Crystal & Space group & System & experiment & Theory & Remark & Result \\
\hline
Mg$_{3}$S$_{2}$Se & R3m & - & - & PBEsol & - & Θ$_{D}$ (elastic) 299.8 K \\
V$_{3}$Pt$_{4}$ & I4/mmm & - & - & MGGAC & - & DOS within ~0.2 eV of E$_{F}$ 0.872 states/eV per atom \\
Nb2Ge & I4/mcm & - & Nb2Ge (phase not stated): band gap = 0 eV (a metal, no gap) & HSE06 & - & calculated electronic band gap 0.00 eV \\
Sn$_{5}$C$_{4}$O & R$\bar{3}$m & - & - & MACE-MPA-0 (machine-learned potential) & - & ΔE$_{f}$ 0.77 eV/atom \\
Zn5HgSe3Te3 & P3m1 & +4.5% shear strain between [11-20] and [1-100] & - & PET-MAD-S 1.6 (machine-learned potential) & - & energy difference ΔE with respect to the unstrained lattice 3.824 meV/atom; shear stress component 1.005 GPa \\
PtTa$_{2}$Te$_{6}$ & C2/m & pressurized to 2 GPa & - & HSE12s & - & DOS within ~0.2 eV of E$_{F}$ 0.326 states/eV per atom \\
BaCaNH & P63mc & +2.4% uniaxial strain along [0001] & - & vdW-DF-cx & - & average electron effective mass 3.15 mₑ \\
Ni$_{2}$AgCu$_{2}$In & P$\bar{6}$m2 & - & - & r2SCAN-L & - & DOS within ~0.2 eV of E$_{F}$ 0.511 states/eV per atom \\
TiSn$_{2}$S$_{2}$Se$_{4}$ & P3m1 & pressurized to 3 GPa & - & HSE06 & - & calculated E$_{g}$ (direct) 0.892 eV; median optical excitation energy 4.183 eV \\
Mn$_{3}$Al$_{3}$SiGe$_{2}$ & Amm2 & - & - & PBEsol & doubtful & directional harmonic mean hole mass ⟨1/m$_{h}$*⟩⁻¹ 1.012 mₑ \\
Ge$_{2}$Sn$_{2}$STe$_{3}$ & P4mm & - & - & PET-OMat-S (machine-learned potential) & without LO-TO splitting & highest-frequency Γ mode without LO–TO splitting 211 cm⁻¹ \\
Ca$_{2}$Lu$_{3}$ScO$_{8}$ & Cm & - & - & PBEsol & doubtful & directional harmonic mean hole mass ⟨1/m$_{h}$*⟩⁻¹ 1.339 mₑ \\